Calculated properties

We ran transition-state theory with Eckart tunneling on PW6B95-D3(BJ)//ωB97X-D3(BJ) on the gas-phase silylation Rh(MeCp)(chd) + SiH4 → Rh(SiH3)(chd) + MeCpH (MeCpH: 1-methylcyclopentadiene, chd: 1,3-cyclohexadiene) (remark: not checked against measurements; part of the path wasn't followed, so the barrier may be higher; a far lower saddle may exist; another path may be far faster) and found that its log10 k$_{HPL}$ at 100 °C (k in cm³/molecule/s) is -33.2, its log10 k$_{HPL}$ at 200 °C (k in cm³/molecule/s) is -27.6, its log10 k$_{HPL}$ at 300 °C (k in cm³/molecule/s) is -24.8 and its log10 k$_{HPL}$ at 400 °C (k in cm³/molecule/s) is -22.9.
We ran transition-state theory with Eckart tunneling on CCSD(T)//ωB97X-D3(BJ) on the metathesis reaction GaF$_3$ + SiH(CH$_3$)$_3$ → GaHF$_2$ + SiF(CH$_3$)$_3$ in the gas phase (remark: not checked against measurements; overstated, as the saddle lies below the reactants; its basis overbinds saddles with such heavy atoms, so the barrier is probably too low) and found that its log10 k$_{HPL}$ at 100 °C (k in cm³/molecule/s) is -12.7, its log10 k$_{HPL}$ at 200 °C (k in cm³/molecule/s) is -13.1, its log10 k$_{HPL}$ at 300 °C (k in cm³/molecule/s) is -13.3 and its log10 k$_{HPL}$ at 400 °C (k in cm³/molecule/s) is -13.4.
When gas-phase oxidative addition of HCl at Rh(hfac)(CO) to form RhH(hfac)Cl(CO) (hfac: hexafluoroacetylacetonate) is calculated with transition-state theory with Eckart tunneling on PW6B95-D3(BJ)//ωB97X-D3(BJ) (remark: the same calculation in ωB97M-V missed its lab check on rates; in ωB97M-V at 300 °C it's limited by collisions, so only an upper bound; overstated, as the saddle lies below the reactants; may be far slower at low pressure), the log10 k$_{HPL}$ at 100 °C (k in cm³/molecule/s) is -9.4, the log10 k$_{HPL}$ at 200 °C (k in cm³/molecule/s) is -9.4, the log10 k$_{HPL}$ at 300 °C (k in cm³/molecule/s) is -9.3 and the log10 k$_{HPL}$ at 400 °C (k in cm³/molecule/s) is -9.3.
When the gas-phase protonolysis of the Rh–Cp bond in CpRh(CO)2 by HBr, giving RhBr(CO)$_2$ + CpH is calculated with transition-state theory with Eckart tunneling on r2SCAN-D4//ωB97X-D3(BJ) (remark: the same calculation in ωB97M-V missed its lab check on rates; a lower saddle may exist), the log10 k$_{HPL}$ at 100 °C (k in cm³/molecule/s) is -24.7, the log10 k$_{HPL}$ at 200 °C (k in cm³/molecule/s) is -22.4, the log10 k$_{HPL}$ at 300 °C (k in cm³/molecule/s) is -20.8 and the log10 k$_{HPL}$ at 400 °C (k in cm³/molecule/s) is -19.8.
We ran transition-state theory with Eckart tunneling on ωB97M-V//ωB97X-D3(BJ) on the metathesis reaction ReF$_6$ + TiCl$_4$ → ReClF$_5$ + TiCl$_3$F in the gas phase (remark: not checked against measurements; strong spin-orbit coupling is left out) and found that its log10 k$_{HPL}$ at 100 °C (k in cm³/molecule/s) is -22.8, its log10 k$_{HPL}$ at 200 °C (k in cm³/molecule/s) is -21.1, its log10 k$_{HPL}$ at 300 °C (k in cm³/molecule/s) is -20.1 and its log10 k$_{HPL}$ at 400 °C (k in cm³/molecule/s) is -19.3.
We ran transition-state theory with Eckart tunneling on CCSD(T)//ωB97X-D3(BJ) on the gas-phase protolysis BHBr2 + H2 → BH2Br + HBr (remark: the same calculation in ωB97M-V missed its lab check on rates; its basis overbinds saddles with such heavy atoms, so the barrier is probably too low) and found that its log10 k$_{HPL}$ at 100 °C (k in cm³/molecule/s) is -29.5, its log10 k$_{HPL}$ at 200 °C (k in cm³/molecule/s) is -25.7, its log10 k$_{HPL}$ at 300 °C (k in cm³/molecule/s) is -23.2 and its log10 k$_{HPL}$ at 400 °C (k in cm³/molecule/s) is -21.5.
When the gas-phase protolysis TiBr3Cl + HCl → TiBr2Cl2 + HBr is calculated with transition-state theory with Eckart tunneling on PBE0-D3(BJ)//ωB97X-D3(BJ) (remark: the same calculation in ωB97M-V missed its lab check on rates), the log10 k$_{HPL}$ at 100 °C (k in cm³/molecule/s) is -19.1, the log10 k$_{HPL}$ at 200 °C (k in cm³/molecule/s) is -17.7, the log10 k$_{HPL}$ at 300 °C (k in cm³/molecule/s) is -16.7 and the log10 k$_{HPL}$ at 400 °C (k in cm³/molecule/s) is -16.0.
We ran transition-state theory with Eckart tunneling on r2SCAN-D4//ωB97X-D3(BJ) on the gas-phase protolysis ReF6 + CH3CH(CH3)OH → Re(CH3CH(CH3)O)F5 + HF (remark: the same calculation in ωB97M-V missed its lab check on rates; strong spin-orbit coupling is left out) and found that its log10 k$_{HPL}$ at 100 °C (k in cm³/molecule/s) is -18.5, its log10 k$_{HPL}$ at 200 °C (k in cm³/molecule/s) is -17.9, its log10 k$_{HPL}$ at 300 °C (k in cm³/molecule/s) is -17.5 and its log10 k$_{HPL}$ at 400 °C (k in cm³/molecule/s) is -17.2.
We ran transition-state theory with Eckart tunneling on r2SCAN-D4//ωB97X-D3(BJ) on the gas-phase abstraction Cu(acac)2 + O → Cu(CH3C(O)CHC(CH2)O)(acac) + OH (acac: acetylacetonate) (remark: not checked against measurements) and found that its log₁₀ k$_∞$(100 °C) on the quartet PES (k$_∞$ in cm³ molecule⁻¹ s⁻¹) is -9.3, its log₁₀ k$_∞$(200 °C) on the quartet PES (k$_∞$ in cm³ molecule⁻¹ s⁻¹) is -9.5, its log₁₀ k$_∞$(300 °C) on the quartet PES (k$_∞$ in cm³ molecule⁻¹ s⁻¹) is -9.7 and its log₁₀ k$_∞$(400 °C) on the quartet PES (k$_∞$ in cm³ molecule⁻¹ s⁻¹) is -9.9.
When the gas-phase protolysis Mo(OH)F5 + H2O → Mo(OH)2F4 + HF is calculated with transition-state theory with Eckart tunneling on r2SCAN-D4//ωB97X-D3(BJ) (remark: the same calculation in ωB97M-V missed its lab check on rates), the log10 k$_{HPL}$ at 100 °C (k in cm³/molecule/s) is -20.5, the log10 k$_{HPL}$ at 200 °C (k in cm³/molecule/s) is -19.3, the log10 k$_{HPL}$ at 300 °C (k in cm³/molecule/s) is -18.4 and the log10 k$_{HPL}$ at 400 °C (k in cm³/molecule/s) is -17.8.
We ran transition-state theory with Eckart tunneling on ωB97M-V//ωB97X-D3(BJ) on the gas-phase protolysis Ti(CH3)(NH2)Cp2 + NH3 → Ti(NH2)2Cp2 + CH4 (remark: this method missed its lab check on rates) and found that its log10 k$_{HPL}$ at 100 °C (k in cm³/molecule/s) is -35.8, its log10 k$_{HPL}$ at 200 °C (k in cm³/molecule/s) is -31.0, its log10 k$_{HPL}$ at 300 °C (k in cm³/molecule/s) is -27.8 and its log10 k$_{HPL}$ at 400 °C (k in cm³/molecule/s) is -25.6.
We ran transition-state theory with Eckart tunneling on CCSD(T)//ωB97X-D3(BJ) on the gas-phase protolysis Ta(CH3)3ClI + HI → Ta(CH3)3I2 + HCl (remark: the same calculation in ωB97M-V missed its lab check on rates; its basis overbinds saddles with such heavy atoms, so the barrier is probably too low) and found that its log10 k$_{HPL}$ at 100 °C (k in cm³/molecule/s) is -22.2, its log10 k$_{HPL}$ at 200 °C (k in cm³/molecule/s) is -20.4, its log10 k$_{HPL}$ at 300 °C (k in cm³/molecule/s) is -19.2 and its log10 k$_{HPL}$ at 400 °C (k in cm³/molecule/s) is -18.4.
We ran transition-state theory with Eckart tunneling on r2SCAN-D4//ωB97X-D3(BJ) on the gas-phase oxidative-addition pathway from Mo(C$_6$H$_6$)(CO)$_2$ + CH$_3$CH$_2$I to Mo(C$_2$H$_5$)(C$_6$H$_6$)I(CO)$_2$ (remark: the same calculation in ωB97M-V missed its lab check on rates; may be far slower at low pressure; backside and radical paths weren't searched) and found that its log10 k$_{HPL}$ at 100 °C (k in cm³/molecule/s) is -16.1, its log10 k$_{HPL}$ at 200 °C (k in cm³/molecule/s) is -16.0, its log10 k$_{HPL}$ at 300 °C (k in cm³/molecule/s) is -15.8 and its log10 k$_{HPL}$ at 400 °C (k in cm³/molecule/s) is -15.7.
When the metathesis reaction CoCl$_2$ + Si$_2$H$_6$ → CoHCl + SiH$_3$SiH$_2$Cl in the gas phase is calculated with transition-state theory with Eckart tunneling on PBE0-D3(BJ)//ωB97X-D3(BJ) (remark: not checked against measurements), the log10 k$_{HPL}$ at 100 °C (k in cm³/molecule/s) is -19.4, the log10 k$_{HPL}$ at 200 °C (k in cm³/molecule/s) is -18.2, the log10 k$_{HPL}$ at 300 °C (k in cm³/molecule/s) is -17.3 and the log10 k$_{HPL}$ at 400 °C (k in cm³/molecule/s) is -16.7.
We ran transition-state theory with Eckart tunneling on r2SCAN-D4//ωB97X-D3(BJ) on Al(CH$_3$)$_2$Cl + CH$_3$SH → Al(CH$_3$S)(CH$_3$)Cl + CH$_4$ (gas-phase protonolysis) (remark: the same calculation in ωB97M-V missed its lab check on rates) and found that its log10 k$_{HPL}$ at 100 °C (k in cm³/molecule/s) is -14.5, its log10 k$_{HPL}$ at 200 °C (k in cm³/molecule/s) is -14.5, its log10 k$_{HPL}$ at 300 °C (k in cm³/molecule/s) is -14.4 and its log10 k$_{HPL}$ at 400 °C (k in cm³/molecule/s) is -14.4.
We ran transition-state theory with Eckart tunneling on PW6B95-D3(BJ)//ωB97X-D3(BJ) on the gas-phase insertion MoH2(EtCp)2 + SiF2 → MoH(SiHF2)(EtCp)2 (remark: the same calculation in ωB97M-V missed its lab check on rates; part of the path wasn't followed, so the barrier may be higher; may be far slower at low pressure) and found that its log10 k$_{HPL}$ at 100 °C (k in cm³/molecule/s) is -17.5, its log10 k$_{HPL}$ at 200 °C (k in cm³/molecule/s) is -17.0, its log10 k$_{HPL}$ at 300 °C (k in cm³/molecule/s) is -16.6 and its log10 k$_{HPL}$ at 400 °C (k in cm³/molecule/s) is -16.3.
We ran transition-state theory with Eckart tunneling on ωB97M-V//ωB97X-D3(BJ) on the gas-phase ligand exchange W((CH3)3CN)2(N(CH3)2)2 + SiH2Cl2 → W((CH3)3CN)2(N(CH3)2)Cl + SiH2ClN(CH3)2 (remark: not checked against measurements; overstated, as the saddle lies below the reactants) and found that its log10 k$_{HPL}$ at 100 °C (k in cm³/molecule/s) is -18.5, its log10 k$_{HPL}$ at 200 °C (k in cm³/molecule/s) is -18.3, its log10 k$_{HPL}$ at 300 °C (k in cm³/molecule/s) is -18.1 and its log10 k$_{HPL}$ at 400 °C (k in cm³/molecule/s) is -17.9.
We ran transition-state theory with Eckart tunneling on ωB97M-V//ωB97X-D3(BJ) on SiF$_2$(CH$_3$)$_2$ + HF → SiF$_3$CH$_3$ + CH$_4$ (gas-phase protonolysis) (remark: this method missed its lab check on rates) and found that its log10 k$_{HPL}$ at 100 °C (k in cm³/molecule/s) is -31.9, its log10 k$_{HPL}$ at 200 °C (k in cm³/molecule/s) is -28.0, its log10 k$_{HPL}$ at 300 °C (k in cm³/molecule/s) is -25.4 and its log10 k$_{HPL}$ at 400 °C (k in cm³/molecule/s) is -23.6.
We ran transition-state theory with Eckart tunneling on ωB97M-V//ωB97X-D3(BJ) on the gas-phase protolysis Mo(N(CH3)2)4 + (CH3)2NNH2 → Mo(CH3N(CH3)NH)(N(CH3)2)3 + HN(CH3)2 (remark: this method missed its lab check on rates; part of the path wasn't followed, so the barrier may be higher) and found that its log10 k$_{HPL}$ at 100 °C (k in cm³/molecule/s) is -24.4, its log10 k$_{HPL}$ at 200 °C (k in cm³/molecule/s) is -22.7, its log10 k$_{HPL}$ at 300 °C (k in cm³/molecule/s) is -21.5 and its log10 k$_{HPL}$ at 400 °C (k in cm³/molecule/s) is -20.6.
When the gas-phase activation of H$_2$S by Rh(acac) to give the oxidative addition product RhH(acac)(SH) (acac: acetylacetonate) is calculated with transition-state theory with Eckart tunneling on r2SCAN-D4//ωB97X-D3(BJ) (remark: the same calculation in ωB97M-V missed its lab check on rates; in ωB97M-V at 300 °C it's limited by collisions, so only an upper bound; a ground state's spin is unsure; needs a change of spin, so may be far slower; overstated, as the saddle lies below the reactants; may be far slower at low pressure), the log10(k$_∞$/cm³ molecule⁻¹ s⁻¹) at 100 °C on the singlet surface is -9.4, the log10(k$_∞$/cm³ molecule⁻¹ s⁻¹) at 200 °C on the singlet surface is -9.3, the log10(k$_∞$/cm³ molecule⁻¹ s⁻¹) at 300 °C on the singlet surface is -9.3 and the log10(k$_∞$/cm³ molecule⁻¹ s⁻¹) at 400 °C on the singlet surface is -9.3.
When the gas-phase reaction CoCp2 + SiF(OSiH3)3 → CoCpF + Si(OSiH3)3(cyclo[CHCHCHCHCH]) (second reactant: a molecular model of a fluoride; surface modeled: silica) is calculated with transition-state theory with Eckart tunneling on r2SCAN-D4//ωB97X-D3(BJ) (remark: not checked against measurements; needs a change of spin, so may be far slower; another path, which needs no crossing of spins, may set the rate), the log₁₀ k$_∞$(100 °C) on the quartet PES (k$_∞$ in cm³ molecule⁻¹ s⁻¹) is -40.7, the log₁₀ k$_∞$(200 °C) on the quartet PES (k$_∞$ in cm³ molecule⁻¹ s⁻¹) is -35.4, the log₁₀ k$_∞$(300 °C) on the quartet PES (k$_∞$ in cm³ molecule⁻¹ s⁻¹) is -32.0 and the log₁₀ k$_∞$(400 °C) on the quartet PES (k$_∞$ in cm³ molecule⁻¹ s⁻¹) is -29.5.
When RhCl3 + CH3CH2I → Rh(C2H5)Cl3I (gas phase, oxidative addition) is calculated with transition-state theory with Eckart tunneling on r2SCAN-D4//ωB97X-D3(BJ) (remark: the same calculation in ωB97M-V missed its lab check on rates; a ground state's spin is unsure; needs a change of spin, so may be far slower; another path, which needs no crossing of spins, may set the rate; may be far slower at low pressure; backside and radical paths weren't searched), the common logarithm of the limiting high-pressure second-order rate constant in cm³/(molecule·s) at 100 °C via the triplet pathway is -11.1, the common logarithm of the limiting high-pressure second-order rate constant in cm³/(molecule·s) at 200 °C via the triplet pathway is -11.7, the common logarithm of the limiting high-pressure second-order rate constant in cm³/(molecule·s) at 300 °C via the triplet pathway is -12.1 and the common logarithm of the limiting high-pressure second-order rate constant in cm³/(molecule·s) at 400 °C via the triplet pathway is -12.4.
We ran transition-state theory with Eckart tunneling on CCSD(T)//ωB97X-D3(BJ) on MoCl$_4$ + H$_2$O$_2$ → Mo(OOH)Cl$_3$ + HCl (gas-phase protonolysis) (remark: the same calculation in ωB97M-V missed its lab check on rates; its basis overbinds saddles with such heavy atoms, so the barrier is probably too low) and found that its log10 k$_{HPL}$ at 100 °C (k in cm³/molecule/s) is -14.6, its log10 k$_{HPL}$ at 200 °C (k in cm³/molecule/s) is -14.5, its log10 k$_{HPL}$ at 300 °C (k in cm³/molecule/s) is -14.3 and its log10 k$_{HPL}$ at 400 °C (k in cm³/molecule/s) is -14.2.
We ran transition-state theory with Eckart tunneling on ωB97M-V//ωB97X-D3(BJ) on the gas-phase ligand exchange Pt(CH3)2(CO)2 + SiH3N(CH3)2 → Pt(N(CH3)2)(CH3)(CO)2 + SiH3CH3 (remark: not checked against measurements) and found that its log10 k$_{HPL}$ at 100 °C (k in cm³/molecule/s) is -43.6, its log10 k$_{HPL}$ at 200 °C (k in cm³/molecule/s) is -38.0, its log10 k$_{HPL}$ at 300 °C (k in cm³/molecule/s) is -34.4 and its log10 k$_{HPL}$ at 400 °C (k in cm³/molecule/s) is -31.7.